First-principles data

cubic CaScO$_{2}$ (Fd$\bar{3}$m) | r²SCAN | magnetization M 0.00 Bohr magnetons per atom
rhombohedral MgAl$_{2}$Zr$_{6}$N$_{9}$ (R3m) | r²SCAN | minimum plasma frequency over polarization directions 0.10 eV | plasma frequency anisotropy ω$_{p}$,mid/ω$_{p}$,max along the principal axes 1 | solar absorptance of a flat surface 27 % | visible light transmittance of a film 200 nm thick 1 % | plasmonic FOM (−Re ε/Im ε) at 555 nm 3.46 | R(555 nm) 78 %
AgGaSi2AsP3 (P1) | r²SCAN | magnetization M 0.00 Bohr magnetons per atom
rhombohedral ZnGa$_{4}$P$_{4}$S (R3m), temperature: 300, mass of: S, mass: 20.0 | Boltzmann equation in r2SCAN+rVV10, with S's mass set to 20 | r2SCAN Boltzmann-transport lattice thermal conductivity κ$_{lat}$ at 300 K, averaged over x, y and z, with the mass of one element artificially changed 39.98 W/(m·K) | lattice thermal conductivity along the most conductive direction at 300 K (BTE, r2SCAN, atomic mass of one element changed) 42.90 W/(m·K) | smallest principal component of the lattice thermal conductivity tensor at 300 K from the Boltzmann transport equation with r²SCAN and a modified mass for one element 34.12 W/(m·K) | κ$_{lat}$ anisotropy ratio (max/min) at 300 K from the r2SCAN phonon BTE with mass substitution on a single element 1.26 | orientationally averaged lattice thermal conductivity κ$_{l}$ at 300 K with monoisotopic elements and mass substitution on one species (Peierls–Boltzmann equation, r2SCAN) 43.45 W/(m·K) | mean phonon Γ/ω at 300 K (r2SCAN BTE, atomic mass of one species altered) 0.59 %
hexagonal Ca$_{3}$CoN$_{3}$ (P6$_{3}$/m) | HSE | computed band-gap energy 2.06 eV
B2 ScRh (Pm$\bar{3}$m) | r²SCAN | magnetization M 0.00 Bohr magnetons per atom
trigonal CuNb$_{2}$BSe$_{2}$ (P3m1) | r²SCAN | average volume per atom 16.4 Å3/atom
monoclinic Ca$_{2}$AuP (P2$_{1}$/m), temperature: 300 | r²SCAN | κ$_{L}$ along c at 300 K (r2SCAN-BTE) 2.31 W/(m·K)
AgInS2 (R-3m), (11-20) surface | r²SCAN | surface energy γ 0.40 J/m2
cubic Rb$_{2}$InHfV$_{3}$O$_{12}$ (P2$_{1}$3) | r2SCAN+U | ρ 4.33 g/cc | signed distance to the hull of all other phases (positive above) -26 meV per atom
SnGeTe2 (Cm), temperature: 900, bands: hse06, carriers: electrons, doping: 19 | AMSET without the carriers' screening of phonons (r2SCAN's bands fitted to HSE06's, with spin-orbit coupling) | ratio of POP to total scattering rate for electrons in the pristine crystal at T = 900 K 70 % | Fröhlich scattering rate for electrons in the pristine material at 900 K 57.3 per ps | σ (AMSET, n$_{e}$ = 10¹⁹ cm⁻³, T = 900 K) 165 S/cm | n-type Seebeck coefficient S (10¹⁹ cm⁻³, 900 K, AMSET) -346 μV K⁻¹
rhombohedral Li$_{4}$CrV$_{3}$O$_{8}$ (R$\bar{3}$m) | r2SCAN+U | r2SCAN+U lattice heat capacity per unit volume at 298 K in the harmonic approximation 3.49 MJ/(m³·K)